Q: What does AFQMC give for LiZnNO4 (I-4)?
A: The cohesive energy of the solid is 3.652 eV atom⁻¹.